Q: What does r²SCAN give for gallium antimonide (space group F-43m, #216) (under [110] uniaxial compressive stress)?
A: The length of the most stretched Ga–Sb bond at 10% compressive strain is 2.642 Å, the length of the most stretched Ga–Sb bond at 12% compressive strain is 2.640 Å, the length of the most stretched Ga–Sb bond at 14% compressive strain is 2.639 Å, the length of the most stretched Ga–Sb bond at 14.6% compressive strain is 2.638 Å and the length of the most stretched Ga–Sb bond at 16% compressive strain is 2.644 Å.